Computed values

Task: estimate the r2SCAN meta-GGA result for a free-standing [110] nanowire (d = 0.86 nm) of cubic triniobium aluminide (Pm3̄n) (wire stoichiometry Al₆Nb₁₈, 24 atoms in the 1D unit cell) (remark: magnetic here, unlike the bulk, perhaps spuriously; functionals differ widely on its moments).
Answer: largest atomic magnetic moment 0.63 μB, lowest atomic magnetic moment (negative if opposed to the largest) -0.14 μB and net sum of the atomic magnetic moments (per 24-atom cell) 1.72 μB

Task: estimate the r2SCAN meta-GGA result for brittle cleavage along a (0001) sheet of Co solutes occupying Ru lattice sites in hexagonal elemental ruthenium (P6₃/mmc) (3.95 Co atoms/nm² (1 per 4 primitive surface cells), charge-neutral supercell, cleaved between atomic layers 2.13 Å apart).
Answer: largest atomic magnetic moment (at a rigid opening of 2.2 Å) 1.96 μB and largest atomic magnetic moment (rigidly separated, far apart) 1.96 μB

Task: estimate the r²SCAN on rescaled PBEsol geometries result for an unsupported (111) film with a thickness of 1 nm, made of cubic nickel (Fm3̄m) (thickness of 5 atomic planes).
Answer: largest atomic magnetic moment 0.81 μB, lowest atomic magnetic moment (negative if opposed to the largest) 0.69 μB and net sum of the atomic magnetic moments (per 5-atom cell) 3.89 μB

Q: What does r2SCAN meta-GGA give for an unsupported (100) film with a thickness of 0.23 nm, made of cubic hafnium(III) nitride (Fm3̄m) (number of atomic layers N = 1) (remark: magnetic here, unlike the bulk, perhaps spuriously; functionals differ widely on its moments; another spin state competes)?
A: The largest atomic magnetic moment is 0.46 μB, the lowest atomic magnetic moment (negative if opposed to the largest) is -0.03 μB and the net sum of the atomic magnetic moments (per 2-atom cell) is 0.43 μB.